Calculated properties

r2SCAN+rVV10 run on NaCl-type LaO finished: ΔEf = -3.1 eV per atom
r2SCAN+U run on CuNa4O3 (Immm) finished: ΔEf = -1.2 eV per atom
r2SCAN+U run on Au3Cr7O12 (P-62m) finished: ΔEf = -1.9 eV per atom
r2SCAN run on BO3Sc (C2/c) finished: ΔEf = -3.2 eV per atom
r2SCAN run on BaLaMgTaN4 (P21/c) finished: ΔEf = -1.4 eV per atom
r2SCAN run on Al6Ge2Ru (P-62m) finished: ΔEf = -0.2 eV per atom
r2SCAN+rVV10 run on Al2Co2Ge (P-4c2) finished: ΔEf = -0.2 eV per atom
r2SCAN+U run on Cr3O5 (P-1) finished: ΔEf = -2.2 eV per atom